[GFN1-xTB (tight binding)] Pb6SSe4Te [P3m1, #156], (0001)-plane biaxial strain: +2.4%, cell clamped out of plane: energy relative to the unstrained cell = 16.86 meV/atom, mean in-plane stress, positive in tension = 4.028 GPa
[PET-OMat-S (machine-learned potential)] C40 titanium disilicide, under uniaxial strain of +1% in the [1-100] direction: energy relative to the unstrained cell = 1.051 meV/atom, uniaxial stress, positive in tension = 2.385 GPa
[DFT (PBEsol)] Hg4SeTe4Zn [R3m, #160], under uniaxial strain of -1% in the [0001] direction: energy relative to the unstrained cell = 0.601 meV/atom, uniaxial stress, positive in tension = -0.578 GPa
[DFT (r2SCAN)] caesium uranate [I4/mmm, #139], (001) biaxial strain, ε = +2.25%: energy relative to the unstrained cell = 9.237 meV/atom, mean in-plane stress, positive in tension = 3.033 GPa
[PET-OMAD-S (machine-learned potential)] GaNbZr [I4/mmm, #139], under uniaxial strain of +3% in the [110] direction: energy relative to the unstrained cell = 9.967 meV/atom, uniaxial stress, positive in tension = 5.596 GPa
[PET-MAD-S 1.6 (machine-learned potential)] Al3BGaP5 [R3m, #160], (10-10) biaxial strain, ε = -0.5%: energy relative to the unstrained cell = 0.478 meV/atom, mean in-plane stress, positive in tension = -0.898 GPa
[SevenNet-l3i5 (machine-learned potential)] NiCu4Al2 [R-3m], +1.6% uniaxial strain along [11-20]: energy relative to the unstrained cell = 0.918 meV/atom, uniaxial stress, positive in tension = 1.396 GPa
[PET-OMat-S (machine-learned potential)] FeSi2Ti2 [C2/m, #12], (001) biaxial strain, ε = -2%: energy relative to the unstrained cell = 11.34 meV/atom, mean in-plane stress, positive in tension = -6.787 GPa
[PET-OMat-S (machine-learned potential)] brownmillerite barium indium oxide, (001) biaxial strain, ε = -0.5%: energy relative to the unstrained cell = 0.512 meV/atom, mean in-plane stress, positive in tension = -0.908 GPa
[rev-vdW-DF2] AsTe2 [C2/m, #12], under uniaxial strain of -2% in the [100] direction: energy relative to the unstrained cell = 1.932 meV/atom, uniaxial stress, positive in tension = -0.982 GPa
[MACE-MPA-0 (machine-learned potential)] Ge2LaRu2Sr [P4mm, #99], +2.25% [100]/[001] shear strain: energy relative to the unstrained cell = 0.962 meV/atom, shear stress = 0.596 GPa
[TM] alpha-TeO2 [P41212], -1% uniaxial strain along [001]: energy relative to the unstrained cell = 0.614 meV/atom, uniaxial stress, positive in tension = -1.093 GPa
[DFT (PBEsol)] orthorhombic CaZrO3 [Pnma], +2.4% biaxial strain in the (010) plane: energy relative to the unstrained cell = 15.06 meV/atom, mean in-plane stress, positive in tension = 7.749 GPa
[MACE-MPA-0 (machine-learned potential)] ordered In0.4Ga0.6P [Imm2, #44], (100) biaxial strain, ε = +1.6%: energy relative to the unstrained cell = 5.317 meV/atom, mean in-plane stress, positive in tension = 2.263 GPa
[r2SCAN+D3(BJ)] ordered In0.625Ga0.375Se [P3m1, #156], under uniaxial strain of -1% in the [11-20] direction: energy relative to the unstrained cell = 0.654 meV/atom, uniaxial stress, positive in tension = -0.731 GPa
[DFT (LDA)] A15 IrV3, +1.5% [110]/[001] shear strain: energy relative to the unstrained cell = 0.975 meV/atom, shear stress = 1.636 GPa